{"formula": "hexagonal Ru (ruthenium)", "sg": "#194", "case": "in uniaxial strain normal to (0001), lateral lattice held", "xc": "r²SCAN", "lowest phonon frequency at 6% tensile strain (small-supercell wavevectors, translational modes excluded, negative if imaginary) [THz]": 2.07}
{"formula": "tetragonal MoSi₂ (molybdenum disilicide)", "sg": "#139", "case": "C11b structure, in shear on (010) along [100], other stresses relaxed", "xc": "r²SCAN", "remark": "past the first instability in r2SCAN", "minimum phonon frequency over q-points commensurate with a small supercell at a shear strain of 17.5% (excluding acoustic modes at Γ, imaginary given as negative) [THz]": -3.96, "minimum phonon frequency over q-points commensurate with a small supercell at a shear strain of 21% (excluding acoustic modes at Γ, imaginary given as negative) [THz]": -5.54, "minimum phonon frequency over q-points commensurate with a small supercell at a shear strain of 24.5% (excluding acoustic modes at Γ, imaginary given as negative) [THz]": -6.56}
{"formula": "GaAs", "sg": "F-43m", "case": "in biaxial tension in (111), equal strains in the plane, free along its normal", "xc": "r²SCAN", "min. phonon freq. (16% biaxial strain, small-supercell q-points, excl. Γ acoustic modes, imaginary if < 0) [THz]": 1.70}
{"formula": "cubic CoSi₂ (cobalt disilicide)", "sg": "#225", "case": "fluorite-type structure, in biaxial tension in (100), equal strains in the plane, free along its normal", "xc": "r²SCAN", "min. phonon freq. (12% biaxial strain, small-supercell q-points, excl. Γ acoustic modes, imaginary if < 0) [THz]": 1.93}